Simulation summary

Crystal & Space group & Case & Method & Remark & Result \\
\hline
AlOs & Pm$\bar{3}$m, no. 221 & free-standing (110) nanofilm (thickness 2.33 nm), thickness of 11 atomic planes & PBEsol on rescaled r²SCAN geometries & this method missed its lab check on elements' work functions & work function 4.97 eV \\
Ir(100) surface with a layer of adsorbed MeCp ligands & - & supercell area of 1.19 nm² & rev-vdW-DF2 & - & work function (3.4 per nm²) 3.67 eV; mean Bader charge per adsorbate (3.4 per nm²) -0.34 e \\
F-adsorbed Rh(100) (θ = 0.9 F/nm², initially adsorbate-free surface) & - & 1.15 nm² supercell & rev-vdW-DF2//r²SCAN+rVV10 & r2SCAN+rVV10 missed its lab check on level shifts & work function 5.55 eV; change in work function from the unmodified surface 0.17 eV \\